Simulation summary

formula & symmetry & theory & distance to the next valence band [eV] \\
\hline
C$_{11}$H$_{11}$N$_{3}$O$_{2}$ & Cc, no. 9 & r2SCAN+rVV10 & 0.00 \\
Na$_{2}$HgOCl$_{2}$ & Cmcm, no. 63 & r2SCAN+rVV10 & 0.00 \\
YAc3P2N6 & P-3m1 & r²SCAN & 0.39 \\
CsCaPmCl$_{6}$ & P$\bar{3}$1c, no. 163 & r2SCAN+rVV10 & 0.00 \\
C$_{18}$H$_{16}$CdN$_{14}$O$_{2}$ & P$\bar{1}$, no. 2 & r2SCAN+rVV10 & 0.10 \\
Bi3AlTe6 & Cmc21 & r2SCAN+rVV10 & 0.00 \\
Ba$_{2}$CaBi$_{2}$ & Cmc2$_{1}$, no. 36 & r2SCAN+rVV10 & 0.01 \\
C$_{13}$H$_{11}$N & Pc, no. 7 & r2SCAN+rVV10 & 0.18 \\
(NH$_{4}$)$_{3}$Ta$_{2}$(NH)$_{3}$Cl$_{7}$ & Cmcm, no. 63 & r2SCAN+rVV10 & 0.00 \\
Na$_{3}$Ag$_{5}$F$_{8}$ & R$\bar{3}$m, no. 166 & r²SCAN & 0.00 \\
CsRb(SeH)$_{2}$ & Pm, no. 6 & r2SCAN+rVV10 & 0.00 \\
C19H12INO & P21 & r2SCAN+rVV10 & 0.00 \\